A Ga atom (bonded to 5 O; 3.68 Å from the defect) at an O vacancy (charge 0; the missing O was bonded to 1 In and 2 Ga; nearest metals Ga at 1.5 Å, In at 1.5 Å, Ga at 2.5 Å, Ga at 3.3 Å and In at 3.4 Å) in amorphous indium gallium oxide with an atomic In:Ga ratio of 1:2 was studied in r²SCAN (remark: such values missed their lab check; a learned potential made the glass), where its C_Q (e²qQ/h) of ⁷¹Ga equals 10.6 MHz and its asymmetry parameter of the nuclear quadrupole interaction equals 0.47.

Within rev-vdW-DF2, the reaction SiH3CH3* → CH3* + SiH3* on Ni/Si-terminated NiSi(111) precovered with 1.3 iPr-amd per nm² (1.54 nm² cell, iPr-amd: N,N'-diisopropylacetamidinate) (remark: this method missed its lab check on clean surfaces' barriers; only an estimate, as no saddle converged) is found to have a reverse reaction barrier with respect to separately adsorbed products of 2.10 eV and a saddle-point energy with respect to the gaseous reactant of 0.78 eV.

Within DD-r2SCAN, Cu substituting for Si (Cu_{Si}) in 3C-silicon carbide (F-43m, cubic) (total magnetic moment 3 μB for q = 0 and 2 μB for q = -1) (remark: the spin is unsure) is found to have an ε(0/-) − Ev of 1.52 eV and an Ec − ε(0/-) of 1.08 eV.

Within TASK on r2SCAN geometries, SiGe (F-43m) at a substitutional V doping level of 7.3×10²⁰ cm⁻³ (Si-site dopant fraction x = 3.12%) (neutral dopants arranged periodically in an ordered alloy, fixed undoped r2SCAN cell, without spin-orbit interaction) (remark: not checked against measurements) is found to have a ΔE on doping (lowest sublevel of the split CB edge, majority spin) of -0.041 eV, a spectral weight of the lowest-energy component of the split conduction band edge Ec for majority-spin electrons of 49 %, a shift ΔE of the second-lowest CBM-derived majority-spin level upon doping of 0.159 eV, a spectral weight of the second-lowest CBM-derived level (majority spin) of 22 %, a doping shift of the third-lowest level of the split conduction-band edge in the majority-spin channel of 0.337 eV and a majority-spin weight of the third-lowest level split from the CBM of 21 %.